Simulation summary

| crystal | system | functional | remark | isotropic ²⁹Si hyperfine coupling a [MHz] | axial ²⁹Si hyperfine coupling b (A∥ = a + 2b) [MHz] |
|---|---|---|---|---|---|
| 4H-silicon carbide | Ge_Si–B_C center, 4H polytype, charge 0, spin 1/2, on the hexagonal site of Si and the quasi-cubic site of C, about C1 symmetry, nucleus: Si with 3 C at 1.89 to 1.90 Å and 1 B at 1.91 Å, 1.91 Å from the atom with the most spin, mean of 2 alike | PBEsol on HSE06 geometries | the isotropic part lacks core polarization | 12.8 | 0.29 |